crystal & theory & remark & ΔE of dissociation at 0 K [eV] \\
\hline
gas-phase dissociation TiCpCl⁻ → TiCl⁻ + Cp & ωB97M-V//ωB97X-D3(BJ) & not checked against measurements; a ground state's spin is unsure & 3.90 \\
gas-phase dissociation SiH3(OtBu)⁺ → SiH2(OtBu)⁺ + H & ωB97M-V//ωB97X-D3(BJ) & not checked against measurements & 0.99 \\
cleavage of free SiH$_{3}$I⁺ into SiH$_{2}$I and H with the charge retained on the H fragment & ωB97M-V//ωB97X-D3(BJ) & not checked against measurements & 7.85 \\
CuH⁺ + H dissociation channel of the isolated, rearranged CuH$_{2}$⁺ ion & ωB97M-V//ωB97X-D3(BJ) & not checked against measurements; the double hybrid and the other functionals disagree & 4.04 \\